{"formula": "Rb2NiCl5", "sg": "No. 107", "xc": "GGA-PBEsol", "bulk modulus B [GPa]": 14}
{"formula": "Nb4Mo8IrRh3", "sg": "No. 8", "xc": "PET-MAD-S 1.6 (machine-learned potential)", "bulk modulus B [GPa]": 212}
{"formula": "Fe6Co", "sg": "No. 148", "xc": "EAM (force field)", "bulk modulus B [GPa]": 176}
{"formula": "TaRhCu4", "sg": "No. 216", "xc": "r2SCAN meta-GGA", "bulk modulus B [GPa]": 217}
{"formula": "Y2Pt6P", "sg": "No. 166", "xc": "PET-OMAD-S (machine-learned potential)", "bulk modulus B [GPa]": 185}
{"formula": "Ti5CuNi2", "sg": "No. 139", "xc": "GGA-PBEsol", "bulk modulus B [GPa]": 148}
{"formula": "Y6Ni6AlGa2", "sg": "Immm", "xc": "PET-OMat-S (machine-learned potential)", "bulk modulus B [GPa]": 89}
{"formula": "Mg5Zr3Ta", "sg": "Imm2", "xc": "r2SCAN meta-GGA", "bulk modulus B [GPa]": 61}